Simulation summary

A (100)-oriented surface of AlPS4 [#82] (8.3 Å film) was studied in DFT (PBEsol), where its EA equals 4.50 eV.
Within PBEsol+D3, the point defect Sb_Se (next to 3 In) in InGaSe2 [#160] (1 in 14) (remark: doubtful: it includes the strain energy of another functional's geometry) is found to have a substitutional energy of 1.82 eV.
Ge3SiO8 [#10] was studied in MACE-MPA-0 (machine-learned potential), where its average volume per atom equals 9.3 Å³/atom.
Within DFT (PBE), a (0001)-oriented surface of hexagonal TaSi2 (10.9 Å film) (remark: doubtful: it includes the strain energy of another functional's geometry) is found to have a γ_surf of 2.32 J m-2.